| compound | symmetry | theory | remark | lowest photon energy with direct absorption coefficient α<sub>dir</sub> ≥ 1 μm⁻¹ [eV] | calculated absorption onset relative to the band gap [eV] | lowest photon energy with direct absorption coefficient α<sub>dir</sub> ≥ 10 μm⁻¹ [eV] | optical absorption coefficient for vertical transitions at a wavelength of 589 nm [per μm] | ideal solar cell efficiency for a 0.5 μm thick absorber with direct absorption only [%] |
|---|---|---|---|---|---|---|---|---|
| Ba2GdSbO6 | R-3 | r²SCAN shifted to the HSE06 gap | - | 5.88 | 0.22 | 6.41 | 0.00 | 0.0 |
| Sr2NpO4 | Pbam | r²SCAN shifted to the HSE06 gap | - | 3.41 | 0.19 | 3.48 | 0.00 | 1.8 |
| C<sub>4</sub>H<sub>16</sub>In<sub>2</sub>N<sub>2</sub>Sb<sub>2</sub>Se<sub>7</sub> | C2/c | r²SCAN+rVV10 shifted to the HSE06 gap | - | 3.18 | 0.19 | 3.46 | 0.00 | 3.0 |
| Ba<sub>4</sub>MnO<sub>8</sub>Ta | Cmmm | r²SCAN+U shifted to the HSE06 gap | - | 3.16 | 0.49 | 4.56 | 0.00 | 2.5 |
| NaSrB5O9 | P21/c | r²SCAN shifted to the HSE06 gap | - | 7.49 | 0.42 | 8.55 | 0.00 | 0.0 |
| CsS<sub>2</sub>Tm | R-3m | r²SCAN+rVV10 shifted to the HSE06 gap | 4f levels left out | 3.72 | 0.72 | 3.88 | 0.00 | 0.4 |
| Cl<sub>6</sub>HgTh | R-3 | r²SCAN+rVV10 shifted to the HSE06 gap | - | 4.12 | 0.13 | 4.65 | 0.00 | 0.0 |
| LiNiO<sub>8</sub>Rb<sub>5</sub>Si<sub>2</sub> | C2/c | r²SCAN+U shifted to the HSE06 gap | - | 5.38 | 0.86 | 6.06 | 0.00 | 0.0 |
| NaLa2RuO6 | P21/c | r²SCAN shifted to the HSE06 gap | - | 2.86 | 0.13 | 3.04 | 0.00 | 5.3 |
| Gd<sub>2</sub>Mo<sub>4</sub>O<sub>15</sub> | P-1 | r²SCAN shifted to the HSE06 gap | - | 3.89 | 0.07 | 4.79 | 0.00 | 0.1 |
| I<sub>4</sub>LiPu | P2/m | r²SCAN+rVV10 shifted to the HSE06 gap | - | 2.96 | 0.24 | 4.90 | 0.00 | 3.3 |
| β-calcium pentafluoroaluminate | - | r²SCAN shifted to the HSE06 gap | - | 10.15 | 0.51 | 10.88 | 0.00 | 0.0 |
| PtC<sub>10</sub>N<sub>2</sub>H<sub>8</sub>Br<sub>2</sub>Cl<sub>2</sub> | P-1 | r²SCAN+rVV10 shifted to the HSE06 gap | - | 4.01 | 0.75 | 4.07 | 0.00 | 0.9 |
| Mg<sub>2</sub>O<sub>6</sub>PaRb<sub>3</sub> | C2/m | r²SCAN shifted to the HSE06 gap | - | 5.42 | 0.39 | 6.33 | 0.00 | 0.0 |
| C22H18F4I2N2S2 | P-1 | r²SCAN+rVV10 shifted to the HSE06 gap | - | 3.60 | 0.08 | 4.34 | 0.00 | 0.9 |
| Cl<sub>8</sub>Pb<sub>3</sub>Rb<sub>2</sub> | C2/m | r²SCAN+rVV10 shifted to the HSE06 gap | - | 4.72 | 0.36 | 5.28 | 0.00 | 0.0 |
| La<sub>2</sub>O<sub>7</sub>Th<sub>2</sub> | P-4m2 | r²SCAN shifted to the HSE06 gap | - | 4.51 | 0.29 | 5.77 | 0.00 | 0.0 |
| AgCl<sub>8</sub>Mg<sub>2</sub>Rb<sub>3</sub> | P-3m1 | r²SCAN+rVV10 shifted to the HSE06 gap | - | 6.14 | 1.05 | 7.02 | 0.00 | 0.0 |
| CLa<sub>2</sub>N<sub>2</sub>O<sub>4</sub>Si | P2<sub>1</sub>/c | r²SCAN shifted to the HSE06 gap | - | 5.70 | 0.18 | 5.82 | 0.00 | 0.0 |
| CeK<sub>3</sub>S<sub>6</sub>Y<sub>2</sub> | C2/m | r²SCAN+rVV10 shifted to the HSE06 gap | - | 3.13 | 0.19 | 5.51 | 0.00 | 2.7 |
| KCdAu3(CN)6 | P312 | r²SCAN shifted to the HSE06 gap | - | 2.97 | 0.00 | 3.15 | 0.00 | 4.9 |
| Br<sub>4</sub>NaRbZn | P2<sub>1</sub>/m | r²SCAN+rVV10 shifted to the HSE06 gap | - | 4.96 | 0.07 | 5.76 | 0.00 | 0.0 |
| Cl<sub>8</sub>HgMn<sub>2</sub>Pb | P2/m | r²SCAN+U+rVV10 shifted to the HSE06 gap | - | 3.59 | 0.50 | 3.73 | 0.00 | 0.9 |
| Cl<sub>3</sub>FeH<sub>4</sub>N | P1 | r²SCAN+U+rVV10 shifted to the HSE06 gap | - | 3.87 | 0.38 | 5.45 | 0.00 | 0.2 |
| C<sub>18</sub>H<sub>18</sub>ClNOS | P-1 | r²SCAN+rVV10 shifted to the HSE06 gap | - | 3.16 | 0.00 | 3.35 | 0.00 | 2.9 |
| BaBOF3 | P21/c | r²SCAN shifted to the HSE06 gap | - | 9.62 | 0.49 | 10.09 | 0.00 | 0.0 |
| H<sub>5</sub>K<sub>2</sub>N | Cm | r²SCAN+rVV10 shifted to the HSE06 gap | - | 4.59 | 0.06 | 4.88 | 0.00 | 0.0 |
| Cl<sub>5</sub>PbTl<sub>3</sub> | P4<sub>1</sub> | r²SCAN shifted to the HSE06 gap + spin-orbit coupling | - | 3.45 | 0.05 | 3.78 | 0.00 | 1.5 |
| ordered Ba<sub>0.5</sub>Sr<sub>0.5</sub>Al<sub>2</sub>O<sub>4</sub> | P-31m | r²SCAN shifted to the HSE06 gap | - | 6.79 | 0.60 | 7.37 | 0.00 | 0.0 |
| HfRb<sub>3</sub>S<sub>8</sub>Y<sub>3</sub> | R-3m | r²SCAN+rVV10 shifted to the HSE06 gap | - | 3.43 | 0.53 | 3.82 | 0.00 | 1.8 |
| Cl<sub>6</sub>KMgV | C2/c | r²SCAN+U+rVV10 shifted to the HSE06 gap | - | 3.09 | 0.09 | 4.62 | 0.00 | 1.4 |
| Ba2As2O5 | P21/c | r²SCAN shifted to the HSE06 gap | - | 4.16 | 0.03 | 4.96 | 0.00 | 0.0 |